compound  symmetry  functional  formation enthalpy [eV atom⁻¹]
CsF5Ge  Imma  r2SCAN meta-GGA  -2.86
InPd4Ti3  Pmma  r2SCAN meta-GGA  -0.55
NiO6PdU  P42nm  r2SCAN+U  -1.86
BaBrCaP  R3m  r2SCAN+rVV10  -1.80
AuCl3Fr4  Cmmm  r2SCAN+rVV10  -1.70
Ba3O6Sb  R-3  r2SCAN meta-GGA  -2.39
C4H12Cl3N4O2Rh  P-1  r2SCAN+rVV10  -0.40
HTeY  P-6m2  r2SCAN meta-GGA  -1.34